DFT results

| Compound | Symmetry | Functional | Remark | Result |
|---|---|---|---|---|
| Hf2Ni | #140 | r²SCAN+rVV10 | - | magnetic moment 0.00 μ_B/atom |
| Ga-doped (10^20 cm⁻³) SiGe with x_Ge = 41% and a growth temperature of 400 °C | - | VASP (PBEsol) | an upper limit | log10 of the compensating charge density in cm⁻³ 12 |